First-principles data

Q: What does r²SCAN give for Hf<sub>4</sub>CN<sub>3</sub> (R-3m, rhombohedral)?
A: The mass density is 13.48 g/cm3, the energy relative to the most stable decomposition products is 23 meV/atom, the cohesive energy E<sub>c</sub> is 7.65 eV atom⁻¹ and the density of states at the Fermi level is 0.26 per eV per atom.

Q: What does r²SCAN give for Zr<sub>6</sub>PtPb<sub>2</sub> (P-62m, hexagonal)?
A: The incompressibility is 115 GPa.

Task: estimate the HSE06+D3 result for zirconium dichloride (P6<sub>3</sub>/mmc, hexagonal).
Answer: calculated minimum direct band gap 2.11 eV, mass density 4.40 g/cm3 and energy relative to the most stable decomposition products -110 meV/atom

Q: What does r²SCAN give for Yb<sub>2</sub>OsH<sub>6</sub> (Fm-3m, cubic)?
A: The formation energy from the elements is -0.68 eV atom⁻¹.

Q: What does r²SCAN give for the (10-11) wurtsalt ZnZrN<sub>2</sub> surface?
A: The surface energy per unit area is 1.40 J/m².

Task: estimate the r²SCAN result for HoTaF<sub>8</sub> (Cccm, orthorhombic).
Answer: mass density 4.98 g/cm3 and energy relative to the most stable decomposition products 41 meV/atom

Q: What does r²SCAN give for KCaTa2O6 (Pmn21)?
A: The mass density is 7.12 g/cm3, the energy relative to the most stable decomposition products is 45 meV/atom, the cohesive energy E<sub>c</sub> is 6.61 eV atom⁻¹ and the density of states at the Fermi level is 0.19 per eV per atom.

Q: What does r²SCAN give for K3Ba4Sb3O (Cmcm)?
A: The formation energy from the elements is -1.19 eV atom⁻¹.

Q: What does HSE06 give for Zr<sub>3</sub>SnO<sub>8</sub> (P2, monoclinic)?
A: The mean atomic volume is 12.2 Å³ per atom.

Task: estimate the Boltzmann equation in PET-MAD, on a structure that the potential relaxed and DFT didn't result for KZnGa<sub>2</sub>Si<sub>2</sub>AsSe<sub>2</sub> (P3m1, trigonal) (temperature: 300).
Answer: ratio of coherences' conductivity κ<sub>C</sub> to total lattice thermal conductivity at room temperature (Boltzmann equation, machine-learned force field) 2.26 %, MLIP-BTE ratio of four-phonon to total scattering for heat-conducting modes at room temperature 9.1 %, κ-weighted median phonon MFP (MLIP, BTE, 300 K) 19.9 nm, a-axis lattice thermal conductivity at room temperature (BTE, machine-learned potential) 7.27 W/mK, MLIP-based phonon thermal conductivity in the b direction at room temperature from Boltzmann transport theory 7.27 W/mK and c-axis lattice thermal conductivity at room temperature from the Boltzmann transport equation with a machine-learned potential 1.76 W/mK

Task: estimate the r²SCAN result for NbNF<sub>2</sub> (Pmc2<sub>1</sub>, orthorhombic).
Answer: mass density 3.76 g/cm3 and cohesive energy E<sub>c</sub> 5.63 eV atom⁻¹

Task: estimate the HSE06 result for CaZn<sub>2</sub>Ti<sub>2</sub>Nb<sub>2</sub>O<sub>12</sub> (R-3, rhombohedral).
Answer: high-frequency dielectric constant ε<sub>∞</sub> 4.35, frequency of the softest optical mode at the Brillouin-zone center 72 cm-1 and maximum phonon frequency ω<sub>max</sub> at Γ (with NAC) 791 cm-1